Calculations on orthorhombic Mn₃Al₃SiGe₂ [Fmm2] with DFT (r2SCAN) yield an average distance between Ge and its 14 nearest neighbours of 2.710 Å.